## CaGa5Si3 [No. 63]
DFT-r2SCAN results
average volume per atom: 19 Å^3/atom

## FeMoF6 [No. 91]
r2SCAN+U results
average volume per atom: 19 Å^3/atom

## YbVO2 [No. 227]
DFT-r2SCAN results
average volume per atom: 12 Å^3/atom

## PdPb2Se [No. 166]
r2SCAN+rVV10 results
average volume per atom: 25 Å^3/atom